Task: estimate the ωB97M-V/SMD//B3LYP-D4 with no outer waters result for the aqueous equilibrium [WO2(O2)(OH)]⁻ + H2O2 ⇌ [WO(O2)2(OH)(H2O)]⁻ (ligand, in any protonation state: peroxide) (remark: not checked against measurements, and ωB97M-V/SMD's mean absolute error on binding constants is 8.1 log units).
Answer: log K at 25 °C 5.1 and standard reaction Gibbs energy at 25 °C -29.3 kJ/mol

Q: What does B2GP-PLYP-D3(BJ)//ωB97X-D3(BJ) give for the gas-phase dissociative electron attachment e⁻ + WOCl4(NCMe) → WCl4(NCMe) + O⁻ (NCMe: acetonitrile) (remark: not checked against measurements)?
A: The 0 K thermochemical threshold energy is 4.73 eV.

Q: What does optB88-vdW//rev-vdW-DF2 give for CH₃CH₂C* → CH₃CHC* + H* on the Si-terminated C54-TiSi₂(111) surface (remark: not checked against measurements)?
A: The reaction energy relative to isolated adsorbed species, without coadsorbate interactions is 0.11 eV.

Q: What does DFT-HSE06 give for Ag substituting for Hf (Ag_Hf) in HfO₂ (hafnium(IV) oxide) in Pca2₁, #29 (with the pure elements as reservoirs) (remark: a hybrid suits this metal reservoir poorly; not checked against measurements)?
A: The ΔHf (EF = E_VBM + Eg/2) is 10.60 eV, the ground-state defect charge for EF − EV = Eg/2 is -3 e, the defect formation energy ΔHD,q (q = +1, EF = EV) is 13.19 eV, the defect formation energy ΔHD,q (q = 0, EF = EV) is 13.75 eV, the defect formation energy ΔHD,q (q = -1, EF = EV) is 14.89 eV and the defect formation energy ΔHD,q (q = -2, EF = EV) is 16.74 eV.

Task: estimate the r2SCAN-D4/SMD//B3LYP-D4 result for aqueous-phase Sn–O bond scission in the SnO₂ cluster model Sn(OH)₃-OSn(OH)₃ by CH3COOH (3 further explicit waters, etchant at 1 mol/L, an alternative to the lowest path found, a path on which the metal first binds the new group) (remark: this method missed its lab check; the metal has fewer neighbors than in many solids, so may react far more easily than its film; the metal may hold too few waters; ωB97M-V's barriers on metals are below measured ones; forms with a further bridge, which can be much lower, were left out).
Answer: Gibbs energy of activation at 25 °C taken as the largest increase from the reactants or any preceding minimum 50.7 kJ/mol

Q: What does HSE06 on r2SCAN geometries give for an O atom (bonded to 2 In and 1 Ga; 3.89 Å from the defect) at interstitial H (charge +1; as a hydroxyl; nearest metals Zn at 2.4 Å, In at 2.6 Å, In at 2.7 Å, In at 2.8 Å and In at 2.8 Å) in amorphous InGaZnO₄ quenched at 3 K/ps (remark: such values missed their lab check; a learned potential made the glass)?
A: The C_Q(¹⁷O) is 5.86 MHz.

Q: What does DFT-PBEsol give for the fcc-Ir(111)/CsCl-structured RuSi(110) heterointerface (listed from the bottom up, matched at 13:7 surface cells, strained by up to 1%, close-packed rows parallel) (remark: the same calculation in r2SCAN missed its lab check; an idealized interface)?
A: The work of adhesion between bottom Ir and top RuSi is 4.20 J m⁻².

Task: estimate the optB88-vdW//r2SCAN+rVV10 result for MoO2Cl2 adsorbed on a full inhibitor layer of acetylacetone (enol) (bound by Hacac → C5H7O2* + ½ H2; 3.3 per nm²), less one molecule per cell, on bare Mo(110) surface (1.54 nm² cell) (remark: not checked against measurements; its electronic state is in doubt).
Answer: adsorption energy for molecular (undissociated) adsorption, negative if favorable -2.94 eV

Task: estimate the RPBE result for an O vacancy near the interface of Al₂O₃ on cation-terminated In₀.₅Ga₀.₅As(001) (0.1 Å into the In0.5Ga0.5As from interface 1, the upper cation-terminated (001) face of In0.5Ga0.5As against Al2O3, total charge 0, reaction: the O vacancy + H2 → 2 H on its cations) (remark: one path at one site in one model; an end point may not be fully relaxed; not checked against measurements).
Answer: energy of the initial state with respect to the neutral site plus free H₂ 0.29 eV and ETS relative to neutral site + H₂(g) 2.32 eV

Task: estimate the r2SCAN on HSE06 geometries result for a Ga vacancy defect complexed with a P vacancy defect (Vac_Ga–Vac_P) in GaP (gallium monophosphide) (charge -3, spin 1/2, about Cs symmetry, nucleus: P with 4 Ga at 2.36 to 2.37 Å, 6.03 Å from the atom with the most spin, mean of 2 alike) (remark: the isotropic part lacks core polarization).
Answer: isotropic hfcc a(³¹P) 66.9 MHz and anisotropic part of the ³¹P hyperfine tensor, (A∥ − a_iso)/2 4.66 MHz

Q: What does r2SCAN+rVV10//rev-vdW-DF2 give for WI₂ (tungsten(II) iodide) in Cmce, #64 (remark: not checked against measurements)?
A: The ΔHf(298 K) from W(s) and I2(g, 1 bar), harmonic approximation is -0.476 eV atom⁻¹.

Task: estimate the DFT (LDA) result for rock-salt AlN co-doped with 16.7 at.% Mg and 16.7 at.% Zr (cation basis) (stress-free, one quasi-random Al32Mg8Zr8N48 cell) (remark: the same calculation in r2SCAN+rVV10 missed its lab check).
Answer: energy relative to the wurtzite phase 43.8 meV per formula unit

Q: What does harmonic transition-state theory on optB88-vdW//rev-vdW-DF2 give for the reaction Ni(tmeda)Cl2* → Ni(CH3N(CH2)CH2CH2N(CH3)CH3)Cl2* + H* on Al/Ni-terminated NiAl(110) precovered with 6.1 Cl per nm² (1.64 nm² cell, tmeda: tetramethylethylenediamine) (remark: the same calculation in rev-vdW-DF2 missed its lab check on clean surfaces' barriers; the search may have missed a lower arrangement of the layer; the barrier may be too low, as DFT didn't follow the whole path; any barrier to entering the layer is left out; may be too fast, as any rise to the separated fragments isn't counted)?
A: The log10 γ (reaction probability per gas-phase collision with the surface, no blocking by the layer, 300 °C) is 0.0.

Q: What does RPBE//r2SCAN+rVV10 give for the reaction HBr(g) → HBr(surface, split or whole) on initially unpassivated, dimerized silicon (100) in the buckled p(2×2) structure, after taking up 1.7 HBr per nm² by adsorption (1.18 nm² cell) (remark: r2SCAN+rVV10 missed its lab check on metals)?
A: The integral reaction energy at this coverage, averaged from zero coverage is -2.40 eV and the mean energy change of the reaction on going from 0.8 nm⁻² to this coverage is -2.43 eV.

Q: What does harmonic transition-state theory on r2SCAN+rVV10//rev-vdW-DF2 give for Cl atom transfer from adsorbed TaCl₅ to the Al-terminated Al₃Ta(110) surface, leaving TaCl₄* (remark: the same calculation in rev-vdW-DF2 missed its lab check on barriers; the program warned about an electronic state)?
A: The log10 k_fwd (s⁻¹) at 200 °C is 8.9, the log10 k_fwd (s⁻¹) at 300 °C is 9.6, the log10 k_fwd (s⁻¹) at 400 °C is 10.1, the log10 of the backward rate constant in site⁻¹ s⁻¹ at 300 °C and unit coverages is 1.6 and the log10 γ at 300 °C, γ = reaction probability per gas-surface collision is 0.0.

Q: What does optB88-vdW//rev-vdW-DF2 give for the CH₃O(ads) layer on NiSi(010) (Ni/Si-term., b < a < c) (1.16 nm² cell) (remark: not checked against measurements)?
A: The average formation energy per adsorbate at a coverage of 0.9 nm⁻², relative to gas-phase CH₄, H₂O and H₂ is -0.28 eV, the average formation energy per adsorbate at a coverage of 1.7 nm⁻², relative to gas-phase CH₄, H₂O and H₂ is -0.29 eV, the average formation energy per adsorbate at a coverage of 3.5 nm⁻², relative to gas-phase CH₄, H₂O and H₂ is -0.29 eV, the average formation energy per adsorbate at a coverage of 5.2 nm⁻², relative to gas-phase CH₄, H₂O and H₂ is -0.29 eV and the average formation energy per adsorbate at a coverage of 6.9 nm⁻², relative to gas-phase CH₄, H₂O and H₂ is -0.25 eV.

Task: estimate the DFT-HSE06 result for Cr substituting for Al (Cr_Al) in α-aluminum(III) oxide in R-3c, #167 (net spin 4 μB at charge -1 and 5 μB at charge -2) (remark: such barriers missed their lab check, and real ones can be far lower).
Answer: classical barrier to electron trapping by the defect in charge state -1, from configuration-coordinate curves 0.33 eV

Q: What does scalar-relativistic ωB97M-V give for the Na + Ga system (two neutral atoms in free space) (lowest electronic state found, head-on collision, by centre-of-mass energy) (remark: not checked against measurements)?
A: The minimum approach distance at an energy of 1000 eV is 0.4382 Å and the minimum approach distance at an energy of 3000 eV is 0.2887 Å.

Q: What does ωB97X-D3(BJ) give for gaseous HfCl3(NC4H8) (name: trichloro(pyrrolidino)hafnium)?
A: The Hirshfeld charge of the hafnium atom is 0.66 e, the least positive Hirshfeld partial charge among the chlorine atoms is -0.21 e, the maximum Hirshfeld partial charge among the Cl atoms is -0.19 e and the Hirshfeld charge on the pyrrolidino ligand is -0.04 e.

Task: estimate the DFT-PBEsol result for Ru (elemental ruthenium) in P6₃/mmc, #194 (in biaxial tension in (0001), equal strains in the plane, free along its normal).
Answer: average biaxial true stress at 0.8% equibiaxial strain 5.48 GPa, average biaxial true stress at 2% equibiaxial strain 12.8 GPa, average biaxial true stress at 4% equibiaxial strain 22.7 GPa, average biaxial true stress at 6% equibiaxial strain 29.8 GPa, average biaxial true stress at 8% equibiaxial strain 34.6 GPa and average biaxial true stress at 10% equibiaxial strain 37.5 GPa

Q: What does r2SCAN ΔSCF on r2SCAN+rVV10 geometries give for an N atom (bonded to 2 C and Hf) of intact adsorbed HfCp(NMe2)3 on clean RuAl(110) surface (coverage 1.00 per nm²) (remark: not checked against measurements; partly dissociated, with a bond stretched by over 18%; at best metastable, as a reacted form is lower; the hole is probably overscreened in this small cell; a charge-transfer final state, so the main line may lie higher)?
A: The N 1s binding energy shift with respect to N bound to 2 C and one Hf in gaseous CpHf(NMe2)3 after addition of the adsorbate-free surface's work function is -0.11 eV and the final-state (screening) part of the N 1s shift (relative to N bonded to 2 C and Hf in gaseous HfCp(NMe2)3, after adding the adsorbate-free surface's work function) is -1.49 eV.

Q: What does transition-state theory on PBEsol give for an isolated Cu adatom on one pseudomorphic Cu layer grown on Ta(110) (remark: not checked against measurements; the adatom is metastable, as it's lower once it enters or rearranges the surface; the adatom is partly embedded, or the surface buckles under it; the added element's arrangement is assumed; the prefactor is assumed, and may be tenfold off; only a scale, as the barrier is under 3 kT)?
A: The kex per path, adatom ↔ surface atom (T = 25 °C) is 3.9e+11 s⁻¹, the kex per path, adatom ↔ surface atom (T = 100 °C) is 8.5e+11 s⁻¹, the kex per path, adatom ↔ surface atom (T = 250 °C) is 2.3e+12 s⁻¹ and the kex per path, adatom ↔ surface atom (T = 400 °C) is 4.1e+12 s⁻¹.

Task: estimate the r2SCAN-D4//ωB97X-D3(BJ) result for the gas-phase dissociation SnF4(OMe2) → SnF4 + Me2O (remark: not checked against measurements).
Answer: dissociation energy at 0 K 0.94 eV

Q: What does r2SCAN+rVV10 give for tBuNH2 adsorbed on bare W(110) (coverage 0.88 per nm², intact)?
A: The shortest bond length between an N atom of the adsorbate and an W atom of the surface is 2.30 Å, the largest change in C–N bond distance upon adsorption is 0.033 Å and the largest change in C–H bond distance upon adsorption is 0.012 Å.